{"compound": "SiAsH", "space_group": "Pnma, No. 62", "method": "HSE06+D3", "calculated band-gap energy [eV]": 2.3}
{"compound": "ZnGa2TiN4", "space_group": "I-4", "system": "temperature: 300", "method": "Boltzmann equation in PET-MAD, on a structure that the potential relaxed and DFT didn't", "direction-averaged lattice thermal conductivity at 300 K from the phonon BTE with a machine-learning interatomic potential [W/mK]": 61.40, "BTE-calculated κ_latt in the direction of easiest heat flow at 300 K (ML interatomic potential) [W/mK]": 62.30, "min. principal κL (300 K, BTE, MLIP) [W/mK]": 59.61, "lattice thermal conductivity anisotropy ratio κ_max/κ_min at 300 K (BTE, machine-learned potential)": 1.05, "Tr(κL)/3 of the isotope-pure crystal at 300 K from the phonon Boltzmann equation with an ML interatomic potential [W/mK]": 65.52, "MLIP-predicted mean relative line width of the phonon modes at 300 K from the Peierls-Boltzmann equation [%]": 0.6}